formula	system	method	remark	result
clean (10-10) surface of AlN following HCl adsorption to a coverage of 2.2 molecules/nm²	0.93 nm² cell	HSE06//r²SCAN+rVV10	-	highest occupied state of the slab's upper half relative to the vacuum level -7.33 eV; E_CBM − E_vac for the slab's top half -2.85 eV
isolated Rh adatom on W(211)	-	DFT (PBEsol)	-	exchange-reaction energy with a surface atom 0.977 eV
O vacancy near the interface of a-Al2O3 on In2O3(001) in the bixbyite (Ia-3) structure	4.8 Å into the bixbyite In2O3 from interface 2, total charge +1, reaction: H in the O vacancy → the vacancy + H on a nearby anion	hybrid DFT (HSE06)	one path at one site in one model; not checked against measurements	E_a (forward) 1.52 eV; backward barrier 0.96 eV; ΔE_rxn 0.56 eV
complex of one oxygen vacancy and 2 hydrogen atoms near the a-HfO2/a-InGaZn4O7 interface	5.4 Å into the amorphous HfO2 from interface 1	HISS	one site in one model; shallow levels aren't counted; the passivant doesn't stay bonded at the defect; the defect moves or rebonds away from this site	equilibrium charge state over the entire bandgap of amorphous InGaZn4O7 4 e